{"compound": "Na₃H₂F", "space_group": "P3̄m1", "method": "DFT (r2SCAN)", "electron DOS effective mass [m_e]": 0.57, "effective density of states in the conduction band at room temperature [cm⁻³]": 1.1e+19, "energy separation to the next conduction band [eV]": 3.63, "mh [m_e]": 3.6, "hole DOS mass mdh [m_e]": 13, "effective DOS Nv (T = 300 K) [cm⁻³]": 1.1e+21}
{"compound": "NaNpMo₂O₈", "space_group": "I4̄", "method": "DFT (r2SCAN)", "electron DOS effective mass [m_e]": 4.3, "effective density of states in the conduction band at room temperature [cm⁻³]": 2.3e+20, "energy difference from the first conduction band to the next with the same spin [eV]": 0.15, "mh [m_e]": 7.9, "hole DOS mass mdh [m_e]": 7.3, "effective DOS Nv (T = 300 K) [cm⁻³]": 5e+20}
{"compound": "samarium formate", "space_group": "R3m", "method": "DFT (r2SCAN)", "electron DOS effective mass [m_e]": 2.1, "effective density of states in the conduction band at room temperature [cm⁻³]": 7.5e+19, "energy separation to the next conduction band [eV]": 0.00, "mh [m_e]": 2.2, "hole DOS mass mdh [m_e]": 15, "effective DOS Nv (T = 300 K) [cm⁻³]": 1.5e+21}
{"compound": "LaCeO₂I₂", "space_group": "P4mm", "method": "r2SCAN+rVV10", "electron DOS effective mass [m_e]": 2.2, "effective density of states in the conduction band at room temperature [cm⁻³]": 8.5e+19, "energy difference from the first conduction band to the next with the same spin [eV]": 0.21, "energy of the opposite-spin conduction band minimum above the CBM [eV]": 0.57, "mh [m_e]": 41, "hole DOS mass mdh [m_e]": 13}
{"compound": "Sr₃Sc₄O₉", "space_group": "R3", "method": "DFT (r2SCAN)", "electron DOS effective mass [m_e]": 1.8, "effective density of states in the conduction band at room temperature [cm⁻³]": 6.1e+19, "energy separation to the next conduction band [eV]": 0.54, "mh [m_e]": 6.0, "hole DOS mass mdh [m_e]": 6.5, "effective DOS Nv (T = 300 K) [cm⁻³]": 4.2e+20}
{"compound": "Mg₂(BO₃)F", "space_group": "R3̄c", "method": "DFT (r2SCAN)", "electron DOS effective mass [m_e]": 0.62, "effective density of states in the conduction band at room temperature [cm⁻³]": 1.2e+19, "energy separation to the next conduction band [eV]": 1.56, "mh [m_e]": 4.6, "hole DOS mass mdh [m_e]": 14, "effective DOS Nv (T = 300 K) [cm⁻³]": 1.3e+21}
{"compound": "ordered Sn₀.₅Ge₀.₅Te", "space_group": "R3̄m", "method": "r2SCAN+rVV10", "electron DOS effective mass [m_e]": 0.89, "effective density of states in the conduction band at room temperature [cm⁻³]": 2.1e+19, "energy separation to the next conduction band [eV]": 0.00, "mh [m_e]": 0.032, "hole DOS mass mdh [m_e]": 0.060, "effective DOS Nv (T = 300 K) [cm⁻³]": 3.6e+17}
{"compound": "C₁₀H₁₄AgNO₆S", "space_group": "P2₁", "method": "r2SCAN+rVV10", "electron DOS effective mass [m_e]": 9.3, "effective density of states in the conduction band at room temperature [cm⁻³]": 7.1e+20, "energy separation to the next conduction band [eV]": 0.00, "mh [m_e]": 1.9, "hole DOS mass mdh [m_e]": 4.2, "effective DOS Nv (T = 300 K) [cm⁻³]": 2.1e+20}